DFT results

Compound	Symmetry	Method	Result
Pd5Pt2Au2	P-1, triclinic	DFT-r2SCAN	magnitude of the Pd spin magnetic moment with spin-orbit coupling 0.00 μB; magnitude of the Pt spin magnetic moment with spin-orbit coupling 0.00 μB; total spin magnetic moment with spin-orbit coupling 0.00 μB per formula unit
TlMgRu2O8	C2/m, monoclinic	DFT-r2SCAN	magnitude of the Ru spin magnetic moment with spin-orbit coupling 0.59 μB; magnitude of the O spin magnetic moment with spin-orbit coupling 0.13 μB; total spin magnetic moment with spin-orbit coupling 2.99 μB per formula unit
YCmS3	Cmcm, orthorhombic	DFT-r2SCAN	magnitude of the Cm spin magnetic moment with spin-orbit coupling 6.52 μB
Ni2Pt	C2/m, monoclinic	DFT-r2SCAN	magnitude of the Ni spin magnetic moment with spin-orbit coupling 0.89 μB; magnitude of the Pt spin magnetic moment with spin-orbit coupling 0.31 μB; total spin magnetic moment with spin-orbit coupling 1.94 μB per formula unit
Ni7Ir2Cu2	P-1, triclinic	DFT-r2SCAN	magnitude of the Ni spin magnetic moment with spin-orbit coupling 0.78 μB; magnitude of the Ir spin magnetic moment with spin-orbit coupling 0.56 μB; total spin magnetic moment with spin-orbit coupling 6.28 μB per formula unit
PbPu(HF2)2F4	C2/m, monoclinic	DFT-r2SCAN	magnitude of the Pu spin magnetic moment with spin-orbit coupling 3.35 μB; total spin magnetic moment with spin-orbit coupling 3.85 μB per formula unit
K3GdI6	C2, monoclinic	r2SCAN+rVV10	magnitude of the Gd spin magnetic moment with spin-orbit coupling 6.98 μB; total spin magnetic moment with spin-orbit coupling 6.98 μB per formula unit
Gd2Te4SO14	P-1	DFT-r2SCAN	magnitude of the Gd spin magnetic moment with spin-orbit coupling 6.83 μB
Y6OsO12	R-3, rhombohedral	DFT-r2SCAN	magnitude of the Os spin magnetic moment with spin-orbit coupling 0.86 μB
BaBiPtO6	P312, trigonal	DFT-r2SCAN	magnitude of the Pt spin magnetic moment with spin-orbit coupling 0.25 μB; total spin magnetic moment with spin-orbit coupling 0.78 μB per formula unit
Ac2AgIrO8	P-1, triclinic	DFT-r2SCAN	magnitude of the Ir spin magnetic moment with spin-orbit coupling 0.47 μB
Al3Np(BO3)4	C2	DFT-r2SCAN	magnitude of the Np spin magnetic moment with spin-orbit coupling 3.31 μB; total spin magnetic moment with spin-orbit coupling 3.88 μB per formula unit
Ba4CaPa3O12	Im-3m	DFT-r2SCAN	magnitude of the Pa spin magnetic moment with spin-orbit coupling 0.21 μB; total spin magnetic moment with spin-orbit coupling 0.29 μB per formula unit
Ca2YbRuO6	P21/c, monoclinic	DFT-r2SCAN	magnitude of the Yb spin magnetic moment with spin-orbit coupling 0.83 μB; magnitude of the Ru spin magnetic moment with spin-orbit coupling 1.58 μB
Ce2SnO2	I4/mmm, tetragonal	DFT-r2SCAN	magnitude of the Ce spin magnetic moment with spin-orbit coupling 0.71 μB
K3Ac3NpS8	R-3m	r2SCAN+rVV10	magnitude of the Np spin magnetic moment with spin-orbit coupling 2.80 μB